{"formula": "ordered W0.25Mo0.75N", "sg": "Imm2, #44", "case": "-3.6% axial strain along [001] at fixed cross-section", "xc": "DFT (LDA)", "mean distance to the nearest neighbour [Å]": 2.119, "shortest distance from Mo to its first shell of neighbours [Å]": 2.118, "longest distance from Mo to its first shell of neighbours [Å]": 2.166}
{"formula": "As2BaCo2", "sg": "I4/mmm, #139", "case": "same cell size and shape as SrCo2As2", "xc": "DFT-PBEsol", "mean distance to the nearest neighbour [Å]": 2.474, "mean distance from the Ba site to its 22 nearest neighbours [Å]": 3.520}
{"formula": "AlAsGaN", "sg": "Pmm2, #25", "case": "+3.6% [001]/[100] shear strain", "xc": "DFT-PBE", "mean distance to the nearest neighbour [Å]": 2.107, "shortest distance from N to its first shell of neighbours [Å]": 1.968, "longest distance from N to its first shell of neighbours [Å]": 2.115}
{"formula": "ClGe2N", "case": "2D form, both in-plane lattice constants changed by +1%", "xc": "DFT-PBE", "mean distance to the nearest neighbour [Å]": 2.134, "height between the outermost atoms [Å]": 6.343, "shortest distance from Cl to its first shell of neighbours [Å]": 2.499, "longest distance from Cl to its first shell of neighbours [Å]": 2.499}
{"formula": "BiSbSc2Se4Te2", "case": "2D form, both in-plane lattice constants changed by -2%", "xc": "DFT-PBEsol", "mean distance to the nearest neighbour [Å]": 2.777, "height between the outermost atoms [Å]": 6.835, "shortest distance from Se to its first shell of neighbours [Å]": 2.608, "longest distance from Se to its first shell of neighbours [Å]": 3.037}
{"formula": "FeIrMn2", "sg": "Fm-3m", "case": "+1% uniaxial strain along [001], other dimensions held", "xc": "DFT-PBE", "mean distance to the nearest neighbour [Å]": 2.556, "shortest distance from Mn to its first shell of neighbours [Å]": 2.556, "longest distance from Mn to its first shell of neighbours [Å]": 2.556}
{"formula": "Ga2NP", "sg": "P-3m1, #164", "case": "same cell size and shape as Al2NP", "xc": "r2SCAN+rVV10", "mean distance to the nearest neighbour [Å]": 2.206, "mean distance from the Ga site to its 3 nearest neighbours [Å]": 2.113}
{"formula": "nickel monosilicide (NiSi)", "sg": "Pmmn, #59", "case": "-4.5% axial strain along [001] at fixed cross-section", "xc": "DFT (r2SCAN)", "mean distance to the nearest neighbour [Å]": 2.219, "shortest distance from Si to its first shell of neighbours [Å]": 2.219, "longest distance from Si to its first shell of neighbours [Å]": 2.598}
{"formula": "CdPb3Se3Te", "sg": "Cm, #8", "case": "same cell size and shape as Pb3GeTeSe3", "xc": "DFT-PBE", "mean distance to the nearest neighbour [Å]": 2.895, "mean distance from the Cd site to its 3 nearest neighbours [Å]": 2.785}
{"formula": "ordered Hf0.5Ti0.5Te2", "sg": "P-3m1, #164", "case": "-1.5% axial strain along [11-20] at fixed cross-section", "xc": "PBE+D3(BJ)", "mean distance to the nearest neighbour [Å]": 2.802, "shortest distance from Ti to its first shell of neighbours [Å]": 2.755, "longest distance from Ti to its first shell of neighbours [Å]": 2.766}
{"formula": "Al6NiRh2Ru3", "sg": "Immm, #71", "case": "+1.5% [001]/[100] shear strain", "xc": "DFT-PBE", "mean distance to the nearest neighbour [Å]": 2.568, "shortest distance from Rh to its first shell of neighbours [Å]": 2.579, "longest distance from Rh to its first shell of neighbours [Å]": 2.587}
{"formula": "CdO2Sn", "sg": "Pm, #6", "case": "same cell size and shape as MgSnO2", "xc": "DFT-PBE", "mean distance to the nearest neighbour [Å]": 2.120, "mean distance from the Cd site to its 4 nearest neighbours [Å]": 2.287}
{"formula": "Li3Ge", "sg": "Fm-3m", "case": "on the lattice of Li3Pb", "xc": "DFT-PBEsol", "mean distance to the nearest neighbour [Å]": 2.872, "mean distance from the Ge site to its 8 nearest neighbours [Å]": 2.872}
{"formula": "ordered InP0.8As0.2", "sg": "R3m, #160", "case": "+2.25% [0001]/[1-100] shear strain", "xc": "DFT (r2SCAN)", "mean distance to the nearest neighbour [Å]": 2.563, "shortest distance from As to its first shell of neighbours [Å]": 2.602, "longest distance from As to its first shell of neighbours [Å]": 2.638}
{"formula": "K5NaSe3", "sg": "P-62m, #189", "case": "same cell size and shape as Rb5NaSe3", "xc": "DFT (r2SCAN)", "mean distance to the nearest neighbour [Å]": 3.141, "mean distance from the K site to its first shell of neighbours [Å]": 3.524}
{"formula": "ordered Hf0.5Ti0.5O2", "sg": "C2/m, #12", "case": "ε_biax = +4.5% in the (001) plane, all other strains zero", "xc": "DFT-PBEsol", "mean distance to the nearest neighbour [Å]": 1.954, "shortest distance from Ti to its first shell of neighbours [Å]": 1.746, "longest distance from Ti to its first shell of neighbours [Å]": 2.096}